{"formula": "CsAgCl2", "sg": "P4/nmm", "xc": "DSH+SOC", "calculated minimum vertical band gap [eV]": 6.075}